| Crystal | Space group | Case | Method | Remark | Result |
|---|---|---|---|---|---|
| α-aluminium fluoride | R-3c | As-on-Al substitution (As_Al) | DD-RSH-CAM | - | luminescence band width at room temperature for capture of a hole by the defect with charge -1 1.04 eV |
| ferroelectric orthorhombic zirconium dioxide | - | Ta-on-Zr substitution (Ta_Zr) | hybrid DFT (HSE06) | this method missed its lab check on levels | luminescence band width at room temperature for capture of a hole by the defect with charge 0 0.67 eV |
| rhombohedral BTO | - | H interstitial defect (H_i) | hybrid DFT (HSE06) | a lower state may be missing; not checked against measurements | luminescence band width at room temperature for capture of a hole by the defect with charge 0 0.63 eV |